Computed values

H2 adsorbed on a full inhibitor layer of methanethiol (bound by MeSH → CH3S* + ½ H2; 8.1 per nm²) on bare W(110) (1.48 nm² cell) was studied in transition-state theory on rev-vdW-DF2//r2SCAN+rVV10 (remark: r2SCAN+rVV10 missed its lab check on layers' densities and losses), where its log10 of the molecular desorption rate constant in s⁻¹ at 450 °C equals 13.1.
H2 adsorbed on TiN(111), with a full layer of O in the places of the next N, and H on one O in three, carrying the product of O-H* + Ru(acac)2(CO)2 → O-Ru(acac)(CO)2* + Hacac (cell footprint 1.62 nm²) was studied in transition-state theory on rev-vdW-DF2//r2SCAN+rVV10 (remark: not checked against measurements; the precursor's own reaction is doubtful), where its log10 of the molecular desorption rate constant in s⁻¹ at 250 °C equals 13.0, its log10 of the molecular desorption rate constant in s⁻¹ at 350 °C equals 13.0 and its log10 of the molecular desorption rate constant in s⁻¹ at 450 °C equals 12.9.
RuO4 adsorbed on β-Si3N4(0001) surface with 6.0 Cl atoms and 6.0 NH groups per nm² (cell footprint 1.50 nm²) was studied in transition-state theory on HSE06-D3(BJ)//r2SCAN+rVV10 (remark: not checked against measurements), where its log10 of the molecular desorption rate constant in s⁻¹ at 150 °C equals 12.3 and its log10 of the molecular desorption rate constant in s⁻¹ at 250 °C equals 12.9.
Bis(N,N'-diisopropylacetamidinato)cobalt adsorbed on a full inhibitor layer of (dimethylamino)trimethylsilane (bound by SiMe3(NMe2) + H* → SiC3H9* + C2H7N; 0.7 per nm²) on methylated amorphous SiO2 as a model for SiOCH, with 2.8 Si–CH3 nm⁻² and 1.4 OH nm⁻² (cell footprint 1.45 nm²) was studied in transition-state theory on r2SCAN+rVV10 (remark: not checked against measurements; one patch of a glass that a learned potential made; the slab may have a lower form; with estimated vibrations), where its log10 of the molecular desorption rate constant in s⁻¹ at 150 °C equals 11.4.
Triethylaluminium adsorbed on a full inhibitor layer of butanethiol (bound by BuSH → C4H9S* + ½ H2; 5.7 per nm²) on clean (0001) facet of Ru (cell footprint 1.57 nm²) was studied in transition-state theory on optB88-vdW//r2SCAN+rVV10 (remark: not checked against measurements; with estimated vibrations), where its log10 of the molecular desorption rate constant in s⁻¹ at 150 °C equals 10.5, its log10 of the molecular desorption rate constant in s⁻¹ at 250 °C equals 11.8 and its log10 of the molecular desorption rate constant in s⁻¹ at 350 °C equals 12.7.
Within transition-state theory on optB88-vdW//r2SCAN+rVV10, (1,3-cyclohexadiene)(methylcyclopentadienyl)iridium adsorbed on a full inhibitor layer of aniline (bound by aniline → C6H6N* + ½ H2; 5.4 per nm²) on bare Cu(111) (1.48 nm² cell) (remark: not checked against measurements; with estimated vibrations) is found to have a log10 of the molecular desorption rate constant in s⁻¹ at 150 °C of 11.8.
Within transition-state theory on rev-vdW-DF2//r2SCAN+rVV10, (cyclopentadienyl)tris(dimethylamido)zirconium adsorbed on a full inhibitor layer of aniline (bound by aniline + OH* → C6H6N* + H2O; 4.2 per nm²) on a-HfO2 with a surface OH coverage of 6.7 per nm² (cell footprint 1.19 nm²) (remark: not checked against measurements; one patch of a glass that a learned potential made; with estimated vibrations) is found to have a log10 of the molecular desorption rate constant in s⁻¹ at 150 °C of 12.5.